Calculated properties

Cu3PdO3 (space group P4_122) by r2SCAN+U+rVV10 → largest atomic magnetic moment 0.63 Bohr magnetons, saturation magnetic polarisation Js 0.00 T, magnetic energy difference ΔE = E_other − EFM (lowest-energy other order) -16 meV per magnetic atom
Co3Ni3P2S (space group P-62m) by r2SCAN (remark: the magnetic order is undecided) → largest atomic magnetic moment 0.33 Bohr magnetons, saturation magnetic polarisation Js 0.00 T, abs((N_↑ − N_↓)/(N_↑ + N_↓)) at EF 0.00 %, magnetic energy difference ΔE = E_other − EFM (lowest-energy other order) 0.0 meV per magnetic atom
Y2Fe3CoGe4 (space group C222) by r2SCAN (remark: the magnetic order is undecided) → largest atomic magnetic moment 2.63 Bohr magnetons, saturation magnetic polarisation Js 0.00 T, abs((N_↑ − N_↓)/(N_↑ + N_↓)) at EF 0.00 %, magnetic energy difference ΔE = E_other − EFM (lowest-energy other order) -2.4 meV per magnetic atom
Eu2Y2Se5 (space group Cmcm) by r2SCAN (remark: the magnetic order is undecided) → largest atomic magnetic moment 6.84 Bohr magnetons, saturation magnetic polarisation Js 0.64 T, abs((N_↑ − N_↓)/(N_↑ + N_↓)) at EF 83 %, magnetic energy difference ΔE = E_other − EFM (lowest-energy other order) 1 meV per magnetic atom
MnNi4Be2Ga (space group P4/mmm) by r2SCAN → largest atomic magnetic moment 3.50 Bohr magnetons, saturation magnetic polarisation Js 0.72 T, abs((N_↑ − N_↓)/(N_↑ + N_↓)) at EF 11 %, magnetic energy difference ΔE = E_other − EFM (lowest-energy other order) 25 meV per magnetic atom
AgBiRuO4 (space group P1) by r2SCAN+rVV10 → largest atomic magnetic moment 1.32 Bohr magnetons, saturation magnetic polarisation Js 0.00 T, abs((N_↑ − N_↓)/(N_↑ + N_↓)) at EF 0.00 %
La2NiInO6 (space group Pmn2_1) by r2SCAN+U (remark: the magnetic order is undecided) → largest atomic magnetic moment 1.29 Bohr magnetons, saturation magnetic polarisation Js 0.09 T, abs((N_↑ − N_↓)/(N_↑ + N_↓)) at EF 100 %, magnetic energy difference ΔE = E_other − EFM (lowest-energy other order) 0.0 meV per magnetic atom
CaFeIn3O4 (space group Cm) by r2SCAN → largest atomic magnetic moment 3.00 Bohr magnetons, abs((N_↑ − N_↓)/(N_↑ + N_↓)) at EF 32 %